Computed values

the reaction FeCl2(CO)(g) → FeCl(CO)(g) + Cl(g) was studied in r²SCAN-D4//ωB97X-D3(BJ) (remark: not checked against measurements), where its bond dissociation energy at 0 K equals 3.36 eV.
Within transition-state theory on optB88-vdW//r²SCAN+rVV10, the reaction O-H* + Ta(NtBu)(NMe2)3 → O-Ta(NHtBu)(NMe2)3* (Ta(NtBu)(NMe2)3 = (tert-butylimido)tris(dimethylamido)tantalum) at a full inhibitor layer of (dimethylamino)trimethylsilane (bound by SiMe3(NMe2) + H* → SiC3H9* + C2H7N; 0.7 per nm²) on methylated a-SiO2 slab modeling SiOCH, bearing 2.8 Si-CH3 groups and 1.4 OH groups per nm² (1.45 nm² slab cell, gas phase at 10 Pa) (remark: not checked against measurements; one patch of a glass that a learned potential made; the product can fall back, so it assumes a further step that takes 1 s; the slab may have a lower form; with estimated vibrations) is found to have a log10 of the site-normalized net reaction rate in s⁻¹ at 150 °C, with competing channels neglected of 0.1, a log10 of the site-normalized net reaction rate in s⁻¹ at 250 °C, with competing channels neglected of -3.0 and a log10 of the site-normalized net reaction rate in s⁻¹ at 350 °C, with competing channels neglected of -5.4.
CF3C(O)2CHC(CF3)O(ads) → CF2C(O)CHC(CF3)(O)O(ads) + F(ads) on the Cu(111) surface was studied in harmonic transition-state theory on r²SCAN+rVV10//rev-vdW-DF2 (remark: the same calculation in rev-vdW-DF2 missed its lab check on barriers), where its log10 k_fwd (s⁻¹) at 200 °C equals 2.1, its log10 k_fwd (s⁻¹) at 300 °C equals 4.0, its log10 k_fwd (s⁻¹) at 400 °C equals 5.4 and its base-10 logarithm of the per-site reverse rate constant in s⁻¹ at 300 °C and unit coverages equals 6.9.
the TiC(100)-supported Ta_6 cluster (bare support) (unreacted with the surface) was studied in r²SCAN+rVV10 (remark: this method missed its lab check; a larger cell may hold a lower, longer shape; the program warned about an electronic state), where its energy of the heaped or upright form less the flat-lying form equals 1.00 eV.
An Al atom (bonded to 5 O at 1.74 to 2.08 Å; 5.2 Å into the amorphous Al2O3 from the interface) in a stack of Al2O3 on arsenic-terminated (001) GaAs was studied in HSE06 ΔSCF (remark: atoms' shifts narrowly missed their lab check; one small model of the interface; the frozen core made Al's shifts 12% off in test molecules), where its Al 2p binding energy shift relative to the average inside the amorphous Al2O3 equals 0.08 eV.
H2O(ads) → OH(ads) + H(ads) on the Co(0001) surface was studied in RPBE//rev-vdW-DF2 (remark: not checked against measurements), where its surface reaction energy ΔE, each adsorbate in its own cell equals -0.40 eV.
CH2C(O)CHC(CH)O adsorbed on the Rh (111) facet was studied in rev-vdW-DF2, where its closest C(ads)–Rh(surf) contact equals 2.05 Å, its closest O(ads)–Rh(surf) contact equals 2.04 Å, its maximum C-C bond length within the adsorbate equals 1.52 Å and its longest C-O bond length in the adsorbate equals 1.32 Å.
MoO2Cl2* dissociation to MoO2Cl* + Cl* over the hexagonal MoSi2(10-11) surface with Si termination was studied in optB88-vdW//rev-vdW-DF2 (remark: this method puts whole depositions too far uphill), where its surface reaction energy ΔE, each adsorbate in its own cell equals -0.52 eV.